| crystal | system | theory | remark | result |
|---|---|---|---|---|
| Al(CH3)2/Ru(0001) | - | rev-vdW-DF2 | this method missed its lab check; some starts fell apart, so it may be short-lived | formation energy (against Al(s), CH4(g) and H2(g)) -0.47 eV |
| CHC(ads) on (Co,Si)-terminated CoSi(100) (Si precoverage = 16.2 atoms/nm²) | 1.17 nm² cell | RPBE//rev-vdW-DF2 | the same calculation in rev-vdW-DF2 missed its lab check on clean surfaces; the surface itself rearranges; the layer rearranges into a lower form than its reference; the layer is metastable | formation energy (against CH4(g) and H2(g)) 2.87 eV; change in adsorption energy from the clean surface (positive if weaker) -0.90 eV |
| interstitial C near the interface of SiO2 on 4H-SiC(11-20) | 0.9 Å into the 4H-SiC from interface 1, bonded to 1 C + 2 Si at charge +2, bonded to 1 C + 3 Si at charge -2, Fermi level at the VBM of 4H-SiC, against graphite | hybrid DFT (HSE06) | one site in one model; a lower state of another sort isn't counted; not checked against measurements | formation energy (charge -1) 6.78 eV |
| Al(Me-amd)I adsorbed on Al/Ni-terminated NiAl(110) | Me-amd: N,N'-dimethylacetamidinate | RPBE//rev-vdW-DF2 | the same calculation in rev-vdW-DF2 missed its lab check | formation energy (against Al(s), CH4(g), NH3(g), HI(g) and H2(g)) 2.99 eV |